Simulation summary

transition-state theory on r²SCAN+rVV10 (no better than guessing on published processes) run on Mo(110) (bare) against a-Si3N4 terminated by NH2 at 4.3 per nm² and NH at 4.3 per nm², initial uptake of MoO2Cl2 after the inhibitor phenol (100 Pa; a layer with a one-molecule gap in each cell wherever it stays), precursor at 10 Pa (remark: this method missed its lab check on sticking probabilities; first steps on ideal surfaces, not a film's selectivity; one patch of a glass that a learned potential made; the slab has a lower form; this approach missed its lab check on selectivity; uptake on Mo(110) may be too high) finished: base-10 logarithm of the uptake rate on Mo(110) relative to Si3N4 at 250 °C = 1.4